According to a mean-field microkinetic model on r2SCAN+rVV10//rev-vdW-DF2 (worse than guessing on published processes), thermal ALD of ScSi on Sc/Si-terminated ScSi(010) (axes c < a < b) from Sc(Me-amd)Cp2, then SiH2Cl2 (doses: 10 Pa for 2 s then 100 Pa for 10 s, with 5 s purges, Me-amd: N,N'-dimethylacetamidinate) (remark: this model missed its lab check; the model has no silicide that is richer in Si; the precursor already loosens a ligand as it lands; the model has no sink for the precursor's carbon, so any that stays limits growth; no growth of ScSi, with solid SiC favoured; that may be false, as this functional puts deposition too far uphill) has a net Sc GPC at 100 °C of 0.00 atoms/nm², a net Sc GPC at 200 °C of 0.00 atoms/nm², a net Sc GPC at 300 °C of 0.00 atoms/nm² and a net Sc GPC at 400 °C of 0.00 atoms/nm².